Calculated properties

Crystal  Space group  System  Theory  Remark  Theoretical E$_{gap}$ [eV]  experiment
rhombohedral ordered Hf$_{0.6}$Zr$_{0.4}$N  R$\bar{3}$m  +3% uniaxial strain along [010], other dimensions held  DFT (LDA)  -  0.00  -
CrVO4-type PVO$_4$  Cmcm  -  DFT-PBE  not the ground state  0.00  -
HfNbAs4  Cm  -  MS2  -  0.00  -
TaNbC2  P4/mmm  +1.5% uniaxial strain along [110], other dimensions held  DFT-r2SCAN  -  0.00  -
orthorhombic VFe$_7$B$_4$  Cmm2  -  revPBE  -  0.00  -
cubic beryllium carbide (Be$_2$C)  Fm$\bar{3}$m  -0.75% uniaxial strain along [111]  HSE06@PBE  -  1.90  -
hexagonal zinc(II) oxide (ZnO)  P6$_3$/mmc  -  rev-vdW-DF2  -  0.69  ZnO (phase not stated): band gap = 3.37 eV (direct, bulk, approximate)
trigonal GeSi$_5$  P3m1  -  DFT-HSE06  -  1.11  -
rhombohedral Li$_2$Cd$_2$NP  R3m  on the lattice of Li2Mg2NP  DFT-PBEsol  -  0.00  -
orthorhombic B$_2$NP  Pmm2  -  HSE06@PBE  -  2.04  -
trigonal mercuric selenide (HgSe)  P3$_2$21  -  GW (G0W0@PBE)  -  2.03  HgSe (F-43m): band gap = 0.0 eV (zero-gap material)
cubic Ba$_2$SmPaO$_6$  Fm$\bar{3}$m  -  DFT-PBEsol  -  0.00  -